With r²SCAN, we obtain for Y3Ru2Te2 (R-3m) an enthalpy of formation of -1.01 eV atom⁻¹. Calculations on thallium bismuth sulfide (TlBiS2) (P-6m2) with optB86b-vdW yield an enthalpy of formation of -0.45 eV atom⁻¹.